[ωB97X-V] reactant adduct of the vapor-phase abstraction step CoH(PF3)4 + H → Co(PF3)4 + H2, doublet state: Co-H internuclear distance for the bond broken in going from reactants to products = 1.50 Å, MBO(Co–H) for the bond broken during the reaction = 0.71, hydrogen–hydrogen distance for the bond formed by the reaction = 1.89 Å, Mayer bond index for the H-H bond formed by the reaction = 0.05